| Formula | Symmetry | Case | Theory | Remark | Result | expt. |
|---|---|---|---|---|---|---|
| SiC | R3m | sheet, 3 layers | TASK | doubtful | VBM depth below vacuum 4.58 eV | SiC (cubic, F-43m): ionisation energy = 7 eV (photoemission threshold) |
| RuLi₃Na₂O₄ | C2 | - | DFT (PBEsol) | doubtful | me* 2.93 m_0 | - |
| PtIrBaO₆ | P312 | neutral O vacancy (V_O), supercell size: 27 atoms, reference: pure elements | hybrid DFT (HSE06) | doubtful: it includes the strain energy of another functional's geometry | energy of formation 2.46 eV | - |
| BiIn₂SbS₄ | P2/m | - | MACE-MPA-0 (machine-learned potential) | - | cell volume per atom 25.7 Å³/atom | - |